Calculated properties

PBE0-D3(BJ)//ωB97X-D3(BJ) run on gas-phase dissociative ionization e⁻ + Si(NMe2)(OMe)2 → Si(OMe)2 + NMe2⁺ (rearranged) + 2 e⁻ (remark: not checked against measurements) finished: Eth (thermochemical, 0 K) = 7.86 eV
r²SCAN-D4//ωB97X-D3(BJ) run on the gas-phase dissociative ionization e⁻ + SnH(NMe2)2 → SnH(NMe2) + NMe2⁺ (rearranged) + 2 e⁻ (remark: not checked against measurements) finished: Eth (thermochemical, 0 K) = 6.99 eV
CCSD(T)//ωB97X-D3(BJ) run on gas-phase dissociative electron attachment e⁻ + SnCl2(OiPr) → SnCl(OiPr) + Cl⁻ (remark: not checked against measurements) finished: Eth (thermochemical, 0 K) = -1.79 eV
ωB97M-V//ωB97X-D3(BJ) run on gas-phase dissociative electron attachment e⁻ + IrCp(vtms) → IrCp⁻ + SiMe3(vinyl), vtms: vinyltrimethylsilane (remark: not checked against measurements) finished: Eth (thermochemical, 0 K) = 2.30 eV
CCSD(T)//ωB97X-D3(BJ) run on gas-phase electron-impact dissociative ionization e + SnF4(AsH3) → SnF4⁺ + AsH3 + 2e (remark: not checked against measurements) finished: Eth (thermochemical, 0 K) = 14.74 eV
CCSD(T)//ωB97X-D3(BJ) run on the gas-phase dissociative electron attachment e⁻ + Y(NMe2)2(OH) → Y(NMe2)2⁻ + OH (remark: not checked against measurements) finished: Eth (thermochemical, 0 K) = 4.50 eV
PBE0-D3(BJ)//ωB97X-D3(BJ) run on gas-phase dissociative ionization e⁻ + Zr(SiH3)(NMe2)3 → Zr(SiH3)(NMe2)2⁺ + NMe2 + 2 e⁻ (remark: not checked against measurements) finished: Eth (thermochemical, 0 K) = 9.63 eV
CCSD(T)//ωB97X-D3(BJ) run on gas-phase dissociative ionization e⁻ + InPhCl2 → InPhCl⁺ + Cl + 2 e⁻ (remark: not checked against measurements) finished: Eth (thermochemical, 0 K) = 10.77 eV
r²SCAN-D4//ωB97X-D3(BJ) run on Sc(iPr)Cl2 + e⁻ → ScCl2⁻ + (CH3)2CH• (gas phase) (remark: not checked against measurements) finished: Eth (thermochemical, 0 K) = 1.18 eV
ωB97M-V//ωB97X-D3(BJ) run on gas-phase ion-pair formation e⁻ + Mn(OH)(Me-amd) → Mn(OH)⁺ + Me-amd⁻ + e⁻, Me-amd: N,N'-dimethylacetamidinato (remark: not checked against measurements) finished: Eth (thermochemical, 0 K) = 9.57 eV
r²SCAN-D4//ωB97X-D3(BJ) run on gas-phase dissociative electron attachment e⁻ + Sb(SiMe3)Cl2 → Sb(SiMe3)Cl⁻ + Cl (remark: not checked against measurements) finished: Eth (thermochemical, 0 K) = 1.68 eV
PBE0-D3(BJ)//ωB97X-D3(BJ) run on gas-phase dissociative electron attachment e⁻ + InCl2(hfac) → InCl2⁻ + hfac, hfac: hexafluoroacetylacetonato (remark: not checked against measurements) finished: Eth (thermochemical, 0 K) = 0.44 eV